- tetragonal calcium iron silicide (CaFe2Si2) in I4/mmm, #139, Ge on the Si site, 1 in 10: DFT-PBEsol energy of substitution 0.36 eV
- orthorhombic ordered W0.5Mo0.5S1.5Se0.5 in Pmc2_1, #26, Br on the S site (site 3 of 3), 1 in 12: DFT-PBEsol (remark: doubtful: it includes the strain energy of another functional's geometry) energy of substitution 1.60 eV
- monoclinic manganese phosphorus trisulfide in C2/m, #12, Co on the Mn site, 1 in 6: r2SCAN+rVV10 energy of substitution 1.54 eV
- trigonal intermetallic Pt2In3 in P-3m1, #164, Ru on the In site (6-fold site), 1 in 18: DFT-PBEsol energy of substitution 2.63 eV
- tetragonal ordered Hf0.6Zr0.4N in I4/mmm, #139, C on the N site (next to 1 Hf and 5 Zr), 1 in 25: DFT-PBEsol energy of substitution 1.70 eV
- orthorhombic magnesium bismuth vanadium oxide (Mg2BiVO6) in Cmcm, #63, Cl on the O site (4-fold site), 1 in 24: DFT-PBEsol energy of substitution 3.33 eV
- BaLaAu4 in I-4m2, Zn substituting for Au (site 1 of 2), 1 in 20: BEEF-vdW (remark: doubtful: it includes the strain energy of another functional's geometry) energy of substitution 0.26 eV
- HfTi4N5 in I4/mmm, Bi substituting for Hf, 1 in 5: DFT-PBEsol energy of substitution 9.04 eV